First-principles data

[DFT-r2SCAN] rhombohedral YBi3Ru4O14 [R-3m, no. 166]: 4d-projected electron count per Y site in the occupied bands = 1.1, barycentre of the filled part of the Y 4d band referenced to the Fermi energy = -5.03 eV, 6s-projected electron count per Bi site in the occupied bands = 1.8, barycentre of the filled part of the Bi 6s band referenced to the Fermi energy = -9.60 eV, 6p-projected electron count per Bi site in the occupied bands = 1.3, barycentre of the filled part of the Bi 6p band referenced to the Fermi energy = -5.39 eV
[DFT-r2SCAN] orthorhombic CaLuCuSeS2 [Cmcm, no. 63]: 5d-projected electron count per Lu site in the occupied bands = 2.0, 4f-projected electron count per Lu site in the occupied bands = 14, normalized first moment of the occupied Lu 4f projected density of states about the VBM = -4.77 eV, 3d-projected electron count per Cu site in the occupied bands = 9.7, normalized first moment of the occupied Cu 3d projected density of states about the VBM = -2.13 eV, 4p-projected electron count per Se site in the occupied bands = 5.0
[DFT-r2SCAN] tetragonal V4C [I4_1/amd, no. 141]: 3d-projected electron count per V site in the occupied bands = 3.9, barycentre of the filled part of the V 3d band referenced to the Fermi energy = -1.85 eV, 2p-projected electron count per C site in the occupied bands = 3.4, barycentre of the filled part of the C 2p band referenced to the Fermi energy = -4.51 eV
[r2SCAN+U] orthorhombic BaCo2O4 [Pmmn, no. 59]: 5p-projected electron count per Ba site in the occupied bands = 5.8, normalized first moment of the occupied Ba 5p projected density of states about the VBM = -11.65 eV, 3d-projected electron count per Co site in the occupied bands = 7.2, normalized first moment of the occupied Co 3d projected density of states about the VBM = -1.97 eV, 2p-projected electron count per O site in the occupied bands = 5.1, normalized first moment of the occupied O 2p projected density of states about the VBM = -3.14 eV
[DFT-r2SCAN] hexagonal Y2Co3Ga [P6_3/mmc, no. 194]: 4p-projected electron count per Ga site in the occupied bands = 2.7, barycentre of the filled part of the Ga 4p band referenced to the Fermi energy = -2.59 eV
[r2SCAN+rVV10] C6H18B10O2 [P-1]: 2p-projected electron count per O site in the occupied bands = 4.6, normalized first moment of the occupied O 2p projected density of states about the VBM = -3.02 eV
[DFT-r2SCAN] rhombohedral Tl2SrNb6Cl18 [R-3, no. 148]: 6s-projected electron count per Tl site in the occupied bands = 2.0, normalized first moment of the occupied Tl 6s projected density of states about the VBM = -5.21 eV, 6p-projected electron count per Tl site in the occupied bands = 0.6, 4d-projected electron count per Nb site in the occupied bands = 3.8, normalized first moment of the occupied Nb 4d projected density of states about the VBM = -3.18 eV, 3p-projected electron count per Cl site in the occupied bands = 5.4
[r2SCAN+rVV10] C28H24N2O2S [C2]: 2p-projected electron count per C site in the occupied bands = 2.8, normalized first moment of the occupied C 2p projected density of states about the VBM = -4.74 eV, 1s-projected electron count per H site in the occupied bands = 0.7, normalized first moment of the occupied H 1s projected density of states about the VBM = -5.68 eV, 2p-projected electron count per O site in the occupied bands = 4.6, normalized first moment of the occupied O 2p projected density of states about the VBM = -3.08 eV
[DFT-r2SCAN] monoclinic NaLaScNbO6 [C2/m, no. 12]: 5d-projected electron count per La site in the occupied bands = 1.1, normalized first moment of the occupied La 5d projected density of states about the VBM = -2.36 eV, 4f-projected electron count per La site in the occupied bands = 0.2, normalized first moment of the occupied La 4f projected density of states about the VBM = -1.33 eV, 3d-projected electron count per Sc site in the occupied bands = 1.2, normalized first moment of the occupied Sc 3d projected density of states about the VBM = -2.52 eV
[DFT-r2SCAN] cubic SrNiSi [P2_13, no. 198]: 3d-projected electron count per Ni site in the occupied bands = 9.0, barycentre of the filled part of the Ni 3d band referenced to the Fermi energy = -2.01 eV, 3p-projected electron count per Si site in the occupied bands = 3.5, barycentre of the filled part of the Si 3p band referenced to the Fermi energy = -2.58 eV
[DFT-r2SCAN] cubic Y4RhIn12 [Im-3m, no. 229]: 5p-projected electron count per In site in the occupied bands = 2.0, barycentre of the filled part of the In 5p band referenced to the Fermi energy = -3.12 eV
[DFT-r2SCAN] orthorhombic TaRhIrPt [Pmmm, no. 47]: 5d-projected electron count per Ta site in the occupied bands = 3.8, barycentre of the filled part of the Ta 5d band referenced to the Fermi energy = -4.00 eV, 4d-projected electron count per Rh site in the occupied bands = 8.2, barycentre of the filled part of the Rh 4d band referenced to the Fermi energy = -3.29 eV, 5d-projected electron count per Ir site in the occupied bands = 7.9, barycentre of the filled part of the Ir 5d band referenced to the Fermi energy = -3.55 eV
[DFT-r2SCAN] orthorhombic CuPtS2 [Pmna, no. 53]: 3d-projected electron count per Cu site in the occupied bands = 9.5, barycentre of the filled part of the Cu 3d band referenced to the Fermi energy = -2.97 eV, 5d-projected electron count per Pt site in the occupied bands = 8.7, barycentre of the filled part of the Pt 5d band referenced to the Fermi energy = -3.12 eV, 3p-projected electron count per S site in the occupied bands = 4.6, barycentre of the filled part of the S 3p band referenced to the Fermi energy = -4.47 eV
[DFT-r2SCAN] CuTiSnS4 [Imma]: 5p-projected electron count per Sn site in the occupied bands = 1.9, 3p-projected electron count per S site in the occupied bands = 4.7, barycentre of the filled part of the S 3p band referenced to the Fermi energy = -3.90 eV
[DFT-r2SCAN] monoclinic TaFe2Pd8 [C2/m, no. 12]: 5d-projected electron count per Ta site in the occupied bands = 3.6, barycentre of the filled part of the Ta 5d band referenced to the Fermi energy = -3.36 eV, 3d-projected electron count per Fe site in the occupied bands = 6.4, barycentre of the filled part of the Fe 3d band referenced to the Fermi energy = -3.88 eV, 4d-projected electron count per Pd site in the occupied bands = 9.3, barycentre of the filled part of the Pd 4d band referenced to the Fermi energy = -3.24 eV
[DFT-r2SCAN] orthorhombic MgAg3Au2 [Cmmm, no. 65]: 4d-projected electron count per Ag site in the occupied bands = 9.9, barycentre of the filled part of the Ag 4d band referenced to the Fermi energy = -4.94 eV, 5d-projected electron count per Au site in the occupied bands = 9.8, barycentre of the filled part of the Au 5d band referenced to the Fermi energy = -4.55 eV
[DFT-r2SCAN] cubic Sc4PdAl12 [Im-3m, no. 229]: 3d-projected electron count per Sc site in the occupied bands = 2.1, barycentre of the filled part of the Sc 3d band referenced to the Fermi energy = -2.06 eV, 4d-projected electron count per Pd site in the occupied bands = 9.3, barycentre of the filled part of the Pd 4d band referenced to the Fermi energy = -4.84 eV, 3p-projected electron count per Al site in the occupied bands = 2.2, barycentre of the filled part of the Al 3p band referenced to the Fermi energy = -3.66 eV
[DFT-r2SCAN] hexagonal La5YSn3 [P6_3/mcm, no. 193]: 5s-projected electron count per Sn site in the occupied bands = 1.3, barycentre of the filled part of the Sn 5s band referenced to the Fermi energy = -7.11 eV, 5p-projected electron count per Sn site in the occupied bands = 2.9, barycentre of the filled part of the Sn 5p band referenced to the Fermi energy = -1.85 eV
[DFT-r2SCAN] tetragonal La2Pd4InAs3 [P-4m2, no. 115]: 5s-projected electron count per In site in the occupied bands = 1.2, barycentre of the filled part of the In 5s band referenced to the Fermi energy = -5.77 eV, 5p-projected electron count per In site in the occupied bands = 1.9, 4s-projected electron count per As site in the occupied bands = 1.6, barycentre of the filled part of the As 4s band referenced to the Fermi energy = -11.48 eV, 4p-projected electron count per As site in the occupied bands = 3.6
[DFT-r2SCAN] tetragonal YBi2O4At [P4/mmm, no. 123]: 2p-projected electron count per O site in the occupied bands = 5.0, normalized first moment of the occupied O 2p projected density of states about the VBM = -3.38 eV, 6p-projected electron count per At site in the occupied bands = 5.4, normalized first moment of the occupied At 6p projected density of states about the VBM = -1.86 eV
[r2SCAN+rVV10] triclinic C6H2O2N2Cl2 [P-1, no. 2]: 2p-projected electron count per N site in the occupied bands = 2.4, normalized first moment of the occupied N 2p projected density of states about the VBM = -5.38 eV, 3p-projected electron count per Cl site in the occupied bands = 5.0, normalized first moment of the occupied Cl 3p projected density of states about the VBM = -3.55 eV
[DFT-r2SCAN] orthorhombic Ni2Al [Pnma, no. 62]: 3d-projected electron count per Ni site in the occupied bands = 8.9, barycentre of the filled part of the Ni 3d band referenced to the Fermi energy = -1.94 eV, 3p-projected electron count per Al site in the occupied bands = 2.5, barycentre of the filled part of the Al 3p band referenced to the Fermi energy = -4.37 eV
[r2SCAN+rVV10] monoclinic GaSe2 [Pm, no. 6]: 4s-projected electron count per Ga site in the occupied bands = 1.1, normalized first moment of the occupied Ga 4s projected density of states about the VBM = -7.74 eV, 4p-projected electron count per Ga site in the occupied bands = 1.7, 4p-projected electron count per Se site in the occupied bands = 4.3, normalized first moment of the occupied Se 4p projected density of states about the VBM = -3.59 eV
[DFT-r2SCAN] orthorhombic Sc8Ru2Pt [Imm2, no. 44]: 3d-projected electron count per Sc site in the occupied bands = 1.8, barycentre of the filled part of the Sc 3d band referenced to the Fermi energy = -1.48 eV, 4d-projected electron count per Ru site in the occupied bands = 7.6, barycentre of the filled part of the Ru 4d band referenced to the Fermi energy = -2.10 eV, 5d-projected electron count per Pt site in the occupied bands = 8.9, barycentre of the filled part of the Pt 5d band referenced to the Fermi energy = -3.75 eV
[DFT-r2SCAN] Na2ZnTi3O8 [R3m]: 3d-projected electron count per Zn site in the occupied bands = 9.9, normalized first moment of the occupied Zn 3d projected density of states about the VBM = -4.51 eV, 3d-projected electron count per Ti site in the occupied bands = 1.9, normalized first moment of the occupied Ti 3d projected density of states about the VBM = -3.08 eV, 2p-projected electron count per O site in the occupied bands = 5.0, normalized first moment of the occupied O 2p projected density of states about the VBM = -2.19 eV
[DFT-r2SCAN] tetragonal Th3AlC3 [P4/mmm, no. 123]: 6d-projected electron count per Th site in the occupied bands = 2.4, 5f-projected electron count per Th site in the occupied bands = 0.5, barycentre of the filled part of the Th 5f band referenced to the Fermi energy = -1.78 eV, 3p-projected electron count per Al site in the occupied bands = 1.8, 2p-projected electron count per C site in the occupied bands = 3.2, barycentre of the filled part of the C 2p band referenced to the Fermi energy = -2.10 eV
[DFT-r2SCAN] hexagonal HfNi3Ga2 [P6_3/mmc, no. 194]: 5d-projected electron count per Hf site in the occupied bands = 3.0, barycentre of the filled part of the Hf 5d band referenced to the Fermi energy = -2.86 eV, 3d-projected electron count per Ni site in the occupied bands = 8.8, barycentre of the filled part of the Ni 3d band referenced to the Fermi energy = -2.30 eV, 4s-projected electron count per Ga site in the occupied bands = 1.2, barycentre of the filled part of the Ga 4s band referenced to the Fermi energy = -7.41 eV
[r2SCAN+U] monoclinic Rb4Pu3O10 [P2_1/c, no. 14]: 2p-projected electron count per O site in the occupied bands = 4.6, normalized first moment of the occupied O 2p projected density of states about the VBM = -3.19 eV
[r2SCAN+rVV10] rhombohedral KGaAl2Br8 [R-3, no. 148]: 4p-projected electron count per Br site in the occupied bands = 5.4, normalized first moment of the occupied Br 4p projected density of states about the VBM = -1.94 eV
[r2SCAN+rVV10] triclinic C18H16ClN2OP [P-1, no. 2]: 2p-projected electron count per O site in the occupied bands = 5.0, normalized first moment of the occupied O 2p projected density of states about the VBM = -3.23 eV, 2p-projected electron count per N site in the occupied bands = 3.7, normalized first moment of the occupied N 2p projected density of states about the VBM = -4.73 eV, 3p-projected electron count per Cl site in the occupied bands = 5.1, normalized first moment of the occupied Cl 3p projected density of states about the VBM = -3.72 eV
[DFT-r2SCAN] tetragonal CrPd2Pt [I-4m2, no. 119]: 3d-projected electron count per Cr site in the occupied bands = 4.8, barycentre of the filled part of the Cr 3d band referenced to the Fermi energy = -1.93 eV, 4d-projected electron count per Pd site in the occupied bands = 9.3, barycentre of the filled part of the Pd 4d band referenced to the Fermi energy = -2.96 eV, 5d-projected electron count per Pt site in the occupied bands = 9.0, barycentre of the filled part of the Pt 5d band referenced to the Fermi energy = -3.22 eV
[DFT-r2SCAN] AgSnTeS4 [Imma]: 4d-projected electron count per Ag site in the occupied bands = 9.8, barycentre of the filled part of the Ag 4d band referenced to the Fermi energy = -4.25 eV, 5s-projected electron count per Sn site in the occupied bands = 1.5, barycentre of the filled part of the Sn 5s band referenced to the Fermi energy = -7.62 eV, 5p-projected electron count per Sn site in the occupied bands = 1.9, 5s-projected electron count per Te site in the occupied bands = 2.0